Formula & Symmetry & Case & Theory & Remark & ΔHf [eV per atom] & measured \\
\hline
Ag2SrSiTe4 & I222 & - & PET-MAD-S 1.6 (machine-learned potential) & - & -0.60 & - \\
CsAuBr2 (cesium gold bromide) & P4/nmm & - & PET-OMAD-S (machine-learned potential) & - & -0.92 & - \\
Be2Cd6Se5Te3 & P3m1 & - & DFT-HSE06 & doubtful: it includes the strain energy of another functional's geometry & -0.61 & - \\
c-ZrO2 & - & - & DFT (LDA) & doubtful: it includes the strain energy of another functional's geometry & -4.00 & ZrO2 (α, P21/c): formation enthalpy = -1097.5 kJ/mol (298 K) \\
LaCuCoP2 (lanthanum copper cobalt phosphide) & I-4m2 & - & mBEEF & doubtful: it relaxed to a cell whose proportions differ from the given one's by over 8% & -0.77 & - \\
ordered Ga0.5Al0.5Sb & P-4m2 & ordered, space group P-4m2, 22% unlike pairs & DFT-HSE06 & - & -0.27 & - \\
Ta2Co7 & C2/m & - & DFT-PBEsol & doubtful: it relaxed to a cell whose proportions differ from the given one's by over 8% & -0.18 & - \\
In2B2N3As & P3m1 & - & PET-OMat-S (machine-learned potential) & doubtful: it includes the strain energy of another functional's geometry & 0.14 & - \\
Pd5AgP (palladium silver phosphide) & P4/mmm & - & WC & doubtful: it includes the strain energy of another functional's geometry & -0.31 & - \\
Hf2CrMn intermetallic & Fm-3m & - & SevenNet-l3i5 (machine-learned potential) & - & 0.00 & - \\
Cd4SSe2Te & I-42m & - & DFT (LDA) & - & -0.52 & - \\
Zr4NiSi4 (zirconium nickel silicide) & C2/m & - & OFR2 & doubtful: it includes the strain energy of another functional's geometry & -0.93 & - \\